Simulation summary

Ag4Cu8PtP3S16 [P1] by HSE06 → calculated band-gap energy 0.44 eV
Zn3N4Te [Pmn21] by r2SCAN → modulus of elasticity in shear 71 GPa, elastic modulus 184 GPa
Ta4Nb4Ru [I4/mmm] by r2SCAN → formation energy per atom -0.17 eV/atom
triclinic Hf₇O₁₆Ti [P1̄, #2] by HSE06 → electronic contribution to the dielectric constant 4.45, frequency of the lowest-lying optic mode at the zone centre 80 1/cm, highest phonon frequency at Γ with the non-analytical term correction 816 1/cm